Computed values

(010)-oriented GaInS3 surface (space group No. 8), 7.7 Å film | PET-OMat-S (machine-learned potential) | surface energy: 0.24 J/m^2
(010)-oriented TiNi surface (space group No. 11), 11.9 Å film | PBEsol | surface energy: 2.39 J/m^2
(11-20)-oriented Ti4SiPd surface (space group No. 187), 4.5 Å film | PBE | surface energy: 1.79 J/m^2
Sr2ZrTiO6 (space group I4/m), (100) surface, 8.5 Å film | PET-OMat-S (machine-learned potential) | surface energy: 0.95 J/m^2
(10-10)-oriented NiCo2Si6 surface (space group No. 164), 6.5 Å film | PET-OMat-S (machine-learned potential) | surface energy: 1.72 J/m^2
TiSi (space group Fm-3m), (110) surface, 5.3 Å film | PBE (remark: doubtful: it includes the strain energy of another functional's geometry) | surface energy: 2.01 J/m^2
(100)-oriented CoVSi surface (space group No. 62), 8.8 Å film | PBEsol | surface energy: 3.48 J/m^2
(0001)-oriented MnFe2 surface (space group No. 164), 11.9 Å film | MACE-MPA-0 (machine-learned potential) (remark: not the ground state) | surface energy: 2.83 J/m^2
HfSiO4 (space group I41/amd), (110) surface, 9.3 Å film | PBE (remark: doubtful: it includes the strain energy of another functional's geometry) | surface energy: 1.17 J/m^2
Ga2AlNAs2 (space group I-4m2), (100) surface, 3.8 Å film | PBE | surface energy: 0.42 J/m^2
(001)-oriented B20 MnSi surface (space group No. 198), 9.0 Å film | MACE-MPA-0 (machine-learned potential) | surface energy: 1.97 J/m^2
(11-20)-oriented SnSi2CGe2 surface (space group No. 156), 7.6 Å film | PET-OMat-S (machine-learned potential) | surface energy: 1.04 J/m^2
(10-11)-oriented Al4Mg surface (space group No. 166), 5.0 Å film | PET-MAD-S 1.6 (machine-learned potential) | surface energy: 0.86 J/m^2
(11-20)-oriented Ni2Pd surface (space group No. 164), 5.3 Å film | MEAM (force field) | surface energy: 1.74 J/m^2
(11-20)-oriented WTiCP surface (space group No. 160), 6.3 Å film | r2SCAN | surface energy: 2.13 J/m^2
(001)-oriented rock-salt TiN surface (space group No. 225), 6.3 Å film | PBEsol | surface energy: 1.48 J/m^2
HfZr3 (space group P-6m2), (11-20) surface, 9.5 Å film | r2SCAN (remark: doubtful: it includes the strain energy of another functional's geometry) | surface energy: 1.79 J/m^2
Rh (space group Fm-3m), (111) surface, 8.9 Å film | SevenNet-l3i5 (machine-learned potential) | surface energy: 1.55 J/m^2
(11-20)-oriented CoAgO2 surface (space group No. 166), 4.3 Å film | PBEsol | surface energy: 1.58 J/m^2
(100)-oriented Ga2Sc3N5 surface (space group No. 12), 4.5 Å film | PBEsol | surface energy: 2.97 J/m^2
(100)-oriented BiAuTe4 surface (space group No. 10), 5.9 Å film | PBEsol | surface energy: 0.36 J/m^2
(110)-oriented LiInO surface (space group No. 123), 8.3 Å film | LDA | surface energy: 0.62 J/m^2
Nb (space group Im-3m), (110) surface, 18.7 Å film | PW91 (remark: doubtful: it includes the strain energy of another functional's geometry) | surface energy: 2.03 J/m^2 [measured: Nb (Im-3m): mean surface energy = 2.1 J/m² (high temperature, near melting point)]
PdNiGeSi (space group Pmn21), (100) surface, 8.4 Å film | r2SCAN | surface energy: 1.43 J/m^2
(0001)-oriented α-Li3Sb surface, 12.5 Å film | PW91 (remark: doubtful: it includes the strain energy of another functional's geometry) | surface energy: 0.36 J/m^2
LiC6 (space group P6/mmm), (10-10) surface, 3.7 Å film | PBE+D3(BJ) (remark: doubtful: it includes the strain energy of another functional's geometry) | surface energy: 3.87 J/m^2
(100)-oriented TiHfGeSi3 surface (space group No. 5), 4.3 Å film | LDA (remark: doubtful: it includes the strain energy of another functional's geometry) | surface energy: 1.73 J/m^2
(100)-oriented ferroelectric orthorhombic ZrO2 surface, 13.3 Å film | PBEsol (remark: doubtful: it includes the strain energy of another functional's geometry) | surface energy: 1.45 J/m^2 [measured: ZrO2 (monoclinic, P21/c): mean surface energy = 3.4 J/m² (surface enthalpy, anhydrous surface, averaged over facets, calorimetry on nanoparticles)]
(11-20)-oriented delafossite RhCuO2 surface (space group No. 166), 4.6 Å film | r2SCAN | surface energy: 1.59 J/m^2
(11-20)-oriented Zn3MgO4 surface (space group No. 156), 8.1 Å film | SevenNet-l3i5 (machine-learned potential) | surface energy: 1.00 J/m^2
(010)-oriented Zn3Mg2Te5 surface (space group No. 160), 4.4 Å film | r2SCAN+D4 | surface energy: 0.34 J/m^2
(11-20)-oriented In2PSb surface (space group No. 156), 4.3 Å film | MACE-MPA-0 (machine-learned potential) | surface energy: 0.33 J/m^2